## O3 adsorbed on Ru(10-15) precovered with 2.2 tmm per nm², 1.35 nm² cell, tmm: trimethylenemethane
r2SCAN+rVV10//rev-vdW-DF2 results
remark: the same calculation in rev-vdW-DF2 missed its lab check on clean surfaces; an adsorbed state may be short-lived; it may split as it lands; the layer has a lower arrangement that the search missed; the search may have missed a lower arrangement of the layer
E_ads (negative if bound): -4.59 eV

## AlCl3/Al-terminated RuAl(100) with an F precoverage of 13.0 nm⁻², surface cell area 1.07 nm²
rev-vdW-DF2 results
remark: this method missed its lab check on clean surfaces; the surface itself rearranges; the layer rearranges into a higher form than its reference, and a lower one may exist
E_ads (negative if bound): -1.48 eV

## Mo(acac)3 adsorbed on Mo(110) precovered with 9.1 O per nm², 1.75 nm² cell, acac: acetylacetonate
optB88-vdW//rev-vdW-DF2 results
remark: the same calculation in rev-vdW-DF2 missed its lab check on clean surfaces
E_ads (negative if bound): -4.57 eV
change in adsorption energy relative to the clean surface (positive = weaker binding): 1.93 eV

## Ir(Me-amd)(CO)2 adsorbed on Ir(111) precovered with 7.4 O per nm², 1.61 nm² cell, Me-amd: N,N'-dimethylacetamidinate
RPBE//rev-vdW-DF2 results
remark: the same calculation in rev-vdW-DF2 missed its lab check on clean surfaces
E_ads (negative if bound): 0.68 eV
change in adsorption energy relative to the clean surface (positive = weaker binding): 2.14 eV

## cyclo[C(CHCH3)CHCHCHCH](ads) on Rh(100)
r2SCAN+rVV10//rev-vdW-DF2 results
remark: the same calculation in rev-vdW-DF2 missed its lab check
E_ads (negative if bound): -4.57 eV
formation energy with CH4(g) and H2(g) as reference states: 4.77 eV

## CO/anatase TiO2(001) adsorption system with a bare substrate, intact molecule, surface coverage 0.78 nm^-2
ωB97M-V//r2SCAN+rVV10 results
remark: the real surface's reconstruction is left out; the surface is metastable, as it has a lower form; a bond of the surface opens
adsorption energy E_ads (negative = exothermic): -1.17 eV